Simulation summary

Rh2Ni3(10-11) slab in R-3m, thickness t = 4.5 Å / hybrid DFT (HSE06) (remark: doubtful) / electron work function: 4.47 eV
Y2CoZn(110) slab in Fm-3m, thickness t = 7.2 Å / r²SCAN+rVV10 / electron work function: 3.41 eV
Ba3CuIn(010) slab in C2/m, thickness t = 8.6 Å / DFT (PBEsol) / electron work function: 2.21 eV
NbMo3S8 in Cm, sheet, 2 layers / rev-vdW-DF2 / electron work function: 6.00 eV